{"compound": "FrTlO", "space_group": "C2/m", "method": "r2SCAN+rVV10", "formation energy [eV/atom]": -1.1}
{"compound": "Ba3AuIn", "space_group": "Fmmm", "method": "r2SCAN", "formation energy [eV/atom]": -0.6}
{"compound": "Cs₂CuMoS₄", "space_group": "No. 70", "method": "r2SCAN+rVV10", "formation energy [eV/atom]": -1.0}
{"compound": "La₂CuPN", "space_group": "No. 11", "method": "r2SCAN", "formation energy [eV/atom]": -1.2}
{"compound": "Sr6Co3FeO12", "space_group": "C2", "method": "r2SCAN+U", "formation energy [eV/atom]": -2.3}
{"compound": "Ba₂Cu₃Ge₅", "space_group": "No. 72", "method": "r2SCAN", "formation energy [eV/atom]": -0.3}
{"compound": "NaCuPuCl₆", "space_group": "No. 163", "method": "r2SCAN+U+rVV10", "formation energy [eV/atom]": -1.8}
{"compound": "Pu₂H₂IBr₃", "space_group": "No. 156", "method": "r2SCAN+rVV10", "formation energy [eV/atom]": -1.5}